{"formula": "Rb2PbGe2Se4", "sg": "C2/m", "xc": "DFT-r2SCAN", "remark": "doubtful", "harmonic average of the effective mass of holes over crystal directions [m_e]": 0.531}
{"formula": "monoclinic K₂PbSSe", "sg": "#11", "xc": "DFT-PBEsol", "harmonic average of the effective mass of holes over crystal directions [m_e]": 0.779, "Hill-averaged shear modulus GH [GPa]": 6.78, "VRH Young's modulus [GPa]": 17.69, "Poisson's ratio (Voigt–Reuss–Hill average)": 0.305, "speed of sound (longitudinal, polycrystalline) [km/s]": 2.549}
{"formula": "orthorhombic Ag₂GeSiS₄", "sg": "#31", "xc": "DFT-PBEsol", "remark": "doubtful", "harmonic average of the effective mass of holes over crystal directions [m_e]": 0.468}
{"formula": "tetragonal MgHgZn₂Te₄", "sg": "#121", "xc": "DFT-r2SCAN", "harmonic average of the effective mass of holes over crystal directions [m_e]": 0.254}